Ti4Ga2AlGe5 [I-4m2] was studied in DFT (r2SCAN), where its Ga-site Vzz equals 8.44 ×10²¹ V/m², its asymmetry parameter of the electric field gradient at Ga equals 0.46, its magnitude of the Ga quadrupole coupling constant equals 34.9 MHz, its Ga NQR frequency ν_NQR (highest line) equals 18.0 MHz, its Al-site Vzz equals -1.45 ×10²¹ V/m² and its asymmetry parameter of the electric field gradient at Al equals 0.00.
Within DFT (r2SCAN), TiMoCo₆ [Pmm2, orthorhombic] is found to have a Ti-site Vzz of 0.95 ×10²¹ V/m², an asymmetry parameter of the electric field gradient at Ti of 0.88, a magnitude of the Ti quadrupole coupling constant of 5.68 MHz, a Ti NQR frequency ν_NQR (highest line) of 1.11 MHz, a Mo-site Vzz of -1.29 ×10²¹ V/m² and an asymmetry parameter of the electric field gradient at Mo of 0.47.
Within r²SCAN+U, LaEuCuO₄ [I4mm, tetragonal] is found to have a La-site Vzz of -3.58 ×10²¹ V/m², an asymmetry parameter of the electric field gradient at La of 0.01, a magnitude of the La quadrupole coupling constant of 17.9 MHz, a La NQR frequency ν_NQR (highest line) of 3.83 MHz, a Cu-site Vzz of -5.73 ×10²¹ V/m² and an asymmetry parameter of the electric field gradient at Cu of 0.00.
Mg₄Pd₂Ga₅ [P2/m, monoclinic] was studied in DFT (r2SCAN), where its Pd-site Vzz equals 2.44 ×10²¹ V/m², its asymmetry parameter of the electric field gradient at Pd equals 0.82, its magnitude of the Pd quadrupole coupling constant equals 38.9 MHz and its Pd NQR frequency ν_NQR (highest line) equals 10.6 MHz.